DFT results

compound  space group  system  theory  remark  result
Nb₈Au  I4/mmm  (101) face, 6.4 Å thick layer  MS1  -  work function φ 3.64 eV
SbAlTe₃  P2₁/m  -  DFT-PBEsol  -  frequency of the lowest Γ-point optical mode (negative values denote imaginary frequencies) 20.68 cm^-1
Ca₃Pd₂Ga₃Ge  P31m  neutral Ga vacancy (V_Ga), 27 atoms per supercell  DFT-PBEsol  -  N(E) within ~0.4 eV of EF 0.415 states/eV per atom
NaCaP  F4̄3m  (110) face, 4.7 Å thick layer  r2SCAN+D3(BJ)  -  surface energy σ 0.73 J/m2
GaAl5As3Sb3  Pm  neutral Sb vacancy (site 3 of 3), 24-atom cell  hybrid DFT (HSE06)  -  calculated ε(lowest unoccupied) − ε(highest occupied) 0.000 eV
YPd₂Al  P6₃/mmc  Ni substitutional on Al (Ni_Al), 1 of 8 replaced  DFT (r2SCAN)  -  N(E) within ~0.4 eV of EF 0.520 states/eV per atom
KGaH₂  Cmcm  -  HISS  -  calculated bandgap 2.05 eV
SrSn₂Te₃  P3̄m1  (112̄0) face, 11.3 Å thick layer  hybrid DFT (HSE06)  -  average distance from each atom to its closest neighbor 3.092 Å; z_max − z_min of the slab's atomic positions 9.179 Å; shortest nearest-neighbor distance 2.991 Å
ordered InP₀.₅As₀.₅  P4/mmm  (110) face, 8.3 Å thick layer  hybrid DFT (HSE06)  -  calculated bandgap 0.00 eV
Ta₂SnO₆  C2/m  (010) face, 3.8 Å thick layer  HISS  -  conduction band minimum below the vacuum level 3.25 eV
Mg4LaCu  P-62m  neutral Mg vacancy (next to 2 Cu, 2 La and 8 Mg), 54-atom cell  hybrid DFT (HSE06)  -  N(E) within ~0.4 eV of EF 0.530 states/eV per atom
Y₂ZnAl  Fm3̄m  -  HISS  -  N(E) within ~0.2 eV of EF 0.431 states/eV per atom; mean magnitude of the group velocity on the Fermi surface 5.490 10⁵ m/s
In3AlP4  R-3m  neutral Al interstitial, 32-atom cell, from the pure elements  hybrid DFT (HSE06)  doubtful: it includes the strain energy of another functional's geometry  formation enthalpy -0.55 eV
Pt₂Ag₃  R3̄m  (101̄1) face, 4.8 Å thick layer  r2SCAN+SOC  doubtful: it includes the strain energy of another functional's geometry  surface energy σ 1.48 J/m2
ZnReF₆  R3̄  -  SevenNet-l3i5 (machine-learned potential)  -  mean atomic volume 14.1 Å^3/atom
Pt₃AuZn₄  P4/mmm  (110) face, 8.1 Å thick layer  hybrid DFT (HSE06)  doubtful: it includes the strain energy of another functional's geometry  surface energy σ 1.51 J/m2
Co₃Si  P6₃/mmc  Pd substitutional on Si (Pd_Si), 1 of 6 replaced  DFT (r2SCAN)  doubtful: the cells may be in different spin or electronic states, so their differences needn't come from the stated change  N(E) within ~0.4 eV of EF 0.890 states/eV per atom; total magnetic moment per cell 26.8 μ_B
CaLa₃Pt₂  Pmc2₁  neutral La vacancy (V_La) (site 1 of 3), 24 atoms per supercell  DFT (r2SCAN)  -  avg. 1NN radial relaxation around the defect (+ outward, − inward) 0.153 Å; greatest distance moved by any host atom 0.531 Å
Hf₂TiN  Immm  -  vdW-DF2  doubtful: it includes the strain energy of another functional's geometry  ΔEf -0.93 eV/atom
Ba4IrCuZn2  P-6m2  -  vdW-DF-C09  -  calculated bandgap 0.00 eV
La₂Ni₃Ge  P6̄m2  -  HISS  -  calculated bandgap 0.00 eV
Mg₂Sc₂Ir₄B  I4/mmm  -  r2SCAN+SOC  -  N(E) within ~0.2 eV of EF 0.241 states/eV per atom
K₂PbSeTe  P2₁/m  -  DFT (r2SCAN)  -  lattice parameter a 9.396 Å; lattice parameter b 4.578 Å; lattice parameter c 9.853 Å
Nb₅WC₃N₃  P3m1  neutral N vacancy (V_N) (site 1 of 3), 48-atom simulation cell, with respect to the elemental phases  r2SCAN+SOC  -  formation enthalpy 3.81 eV